Computed values

zinc-blende CdTe (space group F-43m)
functional: Boltzmann equation in r2SCAN
share of the lattice thermal conductivity that is tunnelling between modes at 300 K by the Boltzmann equation in r2SCAN: 1.84 %
ratio of the best direction's lattice thermal conductivity to the worst's at 300 K by the Boltzmann equation in r2SCAN: 1.00
lattice thermal conductivity in its worst direction at 300 K by the Boltzmann equation in r2SCAN: 6.04 W/(m K)
mean width of the phonons, as a share of their frequency, at 300 K by the Boltzmann equation in r2SCAN: 2.70 %
mean lattice thermal conductivity in r2SCAN at 300 K: 6.04 W/(m K)
experimental value: thermal conductivity = 6.28 W/(m K) (lattice part)

PbSi3Te4 (space group R3m)
functional: Boltzmann equation in r2SCAN+rVV10
share of the lattice thermal conductivity that is tunnelling between modes at 300 K by the Boltzmann equation in r2SCAN: 16.57 %
ratio of the lattice thermal conductivity in r2SCAN with dispersion forces at 300 K in the best direction to that in the worst: 1.19
lattice thermal conductivity in r2SCAN with dispersion forces at 300 K in the worst direction: 0.94 W/(m K)
mean width of the phonons, as a share of their frequency, in r2SCAN with dispersion forces at 300 K: 5.4 %
mean lattice thermal conductivity at 300 K by the Boltzmann equation in r2SCAN: 1.07 W/(m K)